Simulation summary

r2SCAN gives a freestanding sheet of zirconium ditelluride a density of states within about 0.2 eV of the Fermi level of 0.286 states/eV per atom.
LAK gives InGaAlAs₃ in Pm, #6 (1 + 1 superlattice) a theoretical band gap of 1.32 eV.